DFT results

ordered Na₀.₇₅Li₀.₂₅FeO₃ (space group R3, No. 146) / r²SCAN / site magnetic moment (max.) 2.32 μ_B / saturation magnetic polarisation Js 0.00 T / min(E_non-FM) − EFM -93 meV per magnetic atom
WFe₂CoP₂ (tungsten iron cobalt phosphide) (space group Pmn2₁, No. 31) / r²SCAN / site magnetic moment (max.) 2.85 μ_B / saturation magnetic polarisation Js 0.80 T / absolute DOS spin polarization at EF 5 % / min(E_non-FM) − EFM 37 meV per magnetic atom
TiTaF₇ (titanium tantalum fluoride) (space group P2₁, No. 4) / r2SCAN+U+rVV10 / site magnetic moment (max.) 0.77 μ_B / saturation magnetic polarisation Js 0.00 T / min(E_non-FM) − EFM -5 meV per magnetic atom
CuZnNiO3 (space group Cm) / r2SCAN+U (remark: the magnetic order is undecided) / site magnetic moment (max.) 1.65 μ_B / saturation magnetic polarisation Js 0.20 T / min(E_non-FM) − EFM -56 meV per magnetic atom
PtAu₂MoO₆ (platinum gold molybdenum oxide) (space group Cmmm, No. 65) / r²SCAN / site magnetic moment (max.) 0.45 μ_B / saturation magnetic polarisation Js 0.00 T / absolute DOS spin polarization at EF 0.00 % / min(E_non-FM) − EFM -23 meV per magnetic atom
MnRu2Al3 (space group P-3m1) / r²SCAN / site magnetic moment (max.) 3.34 μ_B / saturation magnetic polarisation Js 0.00 T / absolute DOS spin polarization at EF 0.00 % / min(E_non-FM) − EFM -12 meV per magnetic atom
Li₇Fe₄Co₄As₈ (lithium iron cobalt arsenide) (space group Pmm2, No. 25) / r²SCAN (remark: the magnetic order is undecided) / site magnetic moment (max.) 2.77 μ_B / saturation magnetic polarisation Js 0.00 T / absolute DOS spin polarization at EF 0.00 % / min(E_non-FM) − EFM -107.8 meV per magnetic atom
Cu₂Au₄O₃ (copper gold oxide) (space group Pm, No. 6) / r²SCAN (remark: the magnetic order is undecided) / site magnetic moment (max.) 0.97 μ_B / saturation magnetic polarisation Js 0.17 T / absolute DOS spin polarization at EF 3 %
Mn5OsIrGa (space group Pmm2) / r²SCAN / site magnetic moment (max.) 3.74 μ_B / saturation magnetic polarisation Js 0.39 T / absolute DOS spin polarization at EF 34 %
CuMgNi₂O₄ (copper magnesium nickel oxide) (space group I4/mcm, No. 140) / r2SCAN+U / site magnetic moment (max.) 1.66 μ_B / saturation magnetic polarisation Js 0.00 T / min(E_non-FM) − EFM -76 meV per magnetic atom
CuRh₂O₆ (copper rhodium oxide) (space group Pnnm, No. 58) / r2SCAN+U+rVV10 / site magnetic moment (max.) 0.88 μ_B / saturation magnetic polarisation Js 0.00 T / min(E_non-FM) − EFM -17 meV per magnetic atom
intermetallic Ti₃Mn₂ (space group I4/mmm, No. 139) / r2SCAN+rVV10 / site magnetic moment (max.) 1.23 μ_B / saturation magnetic polarisation Js 0.06 T / absolute DOS spin polarization at EF 81 %
CoMnSe₃ (cobalt manganese selenide) (space group C2/m, No. 12) / r2SCAN+rVV10 / site magnetic moment (max.) 3.96 μ_B / saturation magnetic polarisation Js 0.63 T / absolute DOS spin polarization at EF 97 % / min(E_non-FM) − EFM 15 meV per magnetic atom
Mn₂SiO₅ (space group P1̄, No. 2) / r2SCAN+U / site magnetic moment (max.) 4.13 μ_B / saturation magnetic polarisation Js 0.00 T / min(E_non-FM) − EFM -3 meV per magnetic atom
SnMoN (tin molybdenum nitride) (space group P3̄, No. 147) / r2SCAN+rVV10 / site magnetic moment (max.) 0.56 μ_B / saturation magnetic polarisation Js 0.00 T / absolute DOS spin polarization at EF 0.00 %
Al₂VO₄ (aluminum vanadium oxide) (space group Pmmn, No. 59) / r2SCAN+U / site magnetic moment (max.) 2.12 μ_B / saturation magnetic polarisation Js 0.00 T / min(E_non-FM) − EFM -301 meV per magnetic atom